{"formula": "low-cristobalite SiO2(101) with 4.9 single silanol groups per square nanometre", "case": "reaction O-SiH2(NHtBu)* + OH → O-SiH2(OH)* + NHtBu (ligand's substitution by a radical; following O-H* + SiH2(NHtBu)2 → O-SiH2(NHtBu)* + tBuNH2; the grafted Si is bonded to one O of the surface), 1.63 nm² surface cell", "xc": "r2SCAN+rVV10", "length of the new Si-O bond in the product [Å]": 1.63}